DFT results

According to r²SCAN, the (11-20) surface of NaRhSe2 (sodium rhodium selenide) [#166] (film 5.7 angstroms in thickness) has a mean distance to the nearest neighbour of 2.571 Å, a distance between the film's outermost nuclei of 4.327 Å and a shortest distance between two atoms of 2.410 Å.
According to PBEsol, the (110) surface of AgIn4 [I4/m] (4.9 Å film) has a mean distance to the nearest neighbour of 2.906 Å, a distance between the film's outermost nuclei of 3.321 Å and a shortest distance between two atoms of 2.853 Å.
At the HSE06+D3 level, a two-dimensional crystal of InSe3 (indium selenide) [#1] (layer number N = 1) shows a mean distance to the nearest neighbour of 2.439 Å, a height between the outermost atoms of 4.604 Å, a lattice constant a of 4.126 Å and a lattice constant b of 8.998 Å.
At the HSE06 level, the (1 0 0) surface of MgZn2Se3 (magnesium zinc selenide) [#119] (film 4.0 angstroms in thickness) shows a mean distance to the nearest neighbour of 2.403 Å, a distance between the film's outermost nuclei of 2.759 Å and a shortest distance between two atoms of 2.372 Å.
According to r2SCAN+D3(BJ), a two-dimensional crystal of S2Sb2Te [#160] (layer number N = 1) has a mean distance to the nearest neighbour of 2.817 Å, a height between the outermost atoms of 6.646 Å and a lattice constant a of 4.013 Å.
According to r²SCAN, the (1 0 0) surface of Sc3Pt2Al intermetallic [#71] (film 7.1 angstroms in thickness) has a mean distance to the nearest neighbour of 2.668 Å, a distance between the film's outermost nuclei of 5.941 Å and a shortest distance between two atoms of 2.533 Å.
According to PBEsol, the (101) surface of U2N2Te [I4/mmm] (7.3 Å film) has a mean distance to the nearest neighbour of 2.337 Å, a distance between the film's outermost nuclei of 5.723 Å and a shortest distance between two atoms of 2.082 Å.
According to r²SCAN, the (100) surface of BaMgAu2Ga [I-4m2] (8.9 Å film) has a mean distance to the nearest neighbour of 2.785 Å, a distance between the film's outermost nuclei of 6.720 Å and a shortest distance between two atoms of 2.602 Å.
At the HSE06 level, the (110) surface of Tl2ZrBr6 [C2/m] (11.9 Å film) shows a mean distance to the nearest neighbour of 2.788 Å and a shortest distance between two atoms of 2.615 Å.
According to r²SCAN, the (0 1 0) surface of FeCo5 intermetallic [#65] (film 15.8 angstroms in thickness) has a mean distance to the nearest neighbour of 2.461 Å, a distance between the film's outermost nuclei of 14.20 Å and a shortest distance between two atoms of 2.434 Å.
According to HSE06, the (0 0 1) surface of InRhO3 (indium rhodium oxide) [#62] (film 7.9 angstroms in thickness) has a mean distance to the nearest neighbour of 2.012 Å, a distance between the film's outermost nuclei of 6.883 Å and a shortest distance between two atoms of 1.913 Å.
According to r²SCAN, the (110) surface of ZrPdIn2 [P4/mmm] (6.8 Å film) has a mean distance to the nearest neighbour of 2.845 Å, a distance between the film's outermost nuclei of 4.772 Å and a shortest distance between two atoms of 2.729 Å.
According to r²SCAN, the (1 1 0) surface of RhZnSb (rhodium zinc antimonide) [#216] (film 4.3 angstroms in thickness) has a mean distance to the nearest neighbour of 2.461 Å, a distance between the film's outermost nuclei of 2.440 Å and a shortest distance between two atoms of 2.401 Å.
According to HSE06, the (1 1 1) surface of Br6Cs2Ge [#225] (film 12.3 angstroms in thickness) has a mean distance to the nearest neighbour of 2.785 Å, a distance between the film's outermost nuclei of 9.233 Å and a shortest distance between two atoms of 2.478 Å.
At the PBEsol level, the (1 1 0) surface of Fe4CoPd2Ni intermetallic [#99] (film 5.6 angstroms in thickness) shows a mean distance to the nearest neighbour of 2.448 Å, a distance between the film's outermost nuclei of 4.071 Å and a shortest distance between two atoms of 2.303 Å.
At the HSE06+D3 level, a two-dimensional crystal of Se4TeZr [#10] (thickness of 2 layers) shows a mean distance to the nearest neighbour of 2.702 Å, a height between the outermost atoms of 9.440 Å and a mean spacing of the layers of 6.270 Å.
At the PBEsol level, a (001) thin film of Ca2PtAs2 (calcium platinum arsenide) (thickness ≈ 10 Å, indices referred to the ordered cell, Sb substituted for the outermost As) shows a mean distance to the nearest neighbour of 2.745 Å, a height between the outermost atoms of 8.501 Å and a distance from a replaced site to the nearest atom of the rest of the film of 2.666 Å.
At the r²SCAN level, the (10-10) surface of Ru2CoAl3 [P-3m1] (10.8 Å film) shows a mean distance to the nearest neighbour of 2.494 Å, a distance between the film's outermost nuclei of 9.512 Å and a shortest distance between two atoms of 2.450 Å.
According to PBEsol, a (10-10) thin film of Zr6CuAs2 (zirconium copper arsenide) (thickness ≈ 13 Å, indices referred to the ordered cell, Ti substituted for the outermost Zr) has a mean distance to the nearest neighbour of 2.686 Å, a height between the outermost atoms of 10.63 Å and a distance from a replaced site to the nearest atom of the rest of the film of 2.651 Å.
According to r²SCAN, the (11-20) surface of CCrMoN [#164] (film 5.5 angstroms in thickness) (remark: doubtful) has a mean distance to the nearest neighbour of 1.987 Å, a distance between the film's outermost nuclei of 4.076 Å and a shortest distance between two atoms of 1.932 Å.
According to PBEsol, the (10-10) surface of AuCoS2 (gold cobalt sulfide) [#166] (film 5.7 angstroms in thickness) has a mean distance to the nearest neighbour of 2.193 Å, a distance between the film's outermost nuclei of 5.650 Å and a shortest distance between two atoms of 2.062 Å.
According to r²SCAN, the (100) surface of Mg3SnSe4 [I-42m] (15.4 Å film) has a mean distance to the nearest neighbour of 2.553 Å, a distance between the film's outermost nuclei of 14.96 Å and a shortest distance between two atoms of 2.397 Å.
According to r²SCAN, the (0001) surface of Rh2NiAl4 intermetallic [#166] (film 13.3 angstroms in thickness) has a mean distance to the nearest neighbour of 2.472 Å, a distance between the film's outermost nuclei of 11.53 Å and a shortest distance between two atoms of 2.450 Å.
At the r²SCAN level, the (1 0 0) surface of LaSnSe (lanthanum tin selenide) [#139] (film 8.4 angstroms in thickness) shows a mean distance to the nearest neighbour of 2.943 Å, a distance between the film's outermost nuclei of 7.206 Å and a shortest distance between two atoms of 2.871 Å.